compound, space group, system, theory, remark, result
tetragonal diplatinum silicide, -, r2SCAN structure, PBEsol + Boltzmann transport with a constant mean free path, the same calculation in r2SCAN missed its lab check; the mean Hall coefficient's sign depends on the scattering that is assumed; so anisotropic that a polycrystal's value can lie far from the mean, "normal Hall coefficient at 295 K (low field along a, negative for n-type conduction) -0.295 ×10⁻¹⁰ m³/C; RH (ordinary, B → 0, B ∥ c, T = 295 K, negative if electron-like) 0.767 ×10⁻¹⁰ m³/C; directionally averaged low-field Hall coefficient R0 at T = 295 K 0.059 ×10⁻¹⁰ m³/C"
Be5Sc, P6/mmm, r2SCAN structure, HSE06 + Boltzmann transport with a constant relaxation time, the same calculation in r2SCAN missed its lab check on Hall coefficients for a constant mean free path, "normal Hall coefficient at 295 K (low field along a, negative for n-type conduction) 2.29 ×10⁻¹⁰ m³/C; RH (ordinary, B → 0, B ∥ c, T = 295 K, negative if electron-like) 0.812 ×10⁻¹⁰ m³/C; directionally averaged low-field Hall coefficient R0 at T = 295 K 1.80 ×10⁻¹⁰ m³/C"
PbPt2O4, P-1, "r2SCAN structure, axes a < b < c", r²SCAN + Boltzmann transport with a constant mean free path, "this method missed its lab check; the bands' parts of the mean Hall coefficient nearly cancel, so unequal scattering could change even its sign; so anisotropic that a polycrystal's value can lie far from the mean", directionally averaged low-field Hall coefficient R0 at T = 295 K 2.38 ×10⁻¹⁰ m³/C
Ga2Ir, Cmcm, "r2SCAN structure, axes a < c < b", HSE06 + Boltzmann transport with a constant relaxation time, the same calculation in r2SCAN missed its lab check on Hall coefficients for a constant mean free path; the mean Hall coefficient's sign depends on the scattering that is assumed; so anisotropic that a polycrystal's value can lie far from the mean, "normal Hall coefficient at 295 K (low field along a, negative for n-type conduction) -7.49 ×10⁻¹⁰ m³/C; 295 K ordinary Hall coeff. (low field, B along b, − for electrons, + for holes) 3.16 ×10⁻¹⁰ m³/C; RH (ordinary, B → 0, B ∥ c, T = 295 K, negative if electron-like) 2.65 ×10⁻¹⁰ m³/C; directionally averaged low-field Hall coefficient R0 at T = 295 K -0.560 ×10⁻¹⁰ m³/C"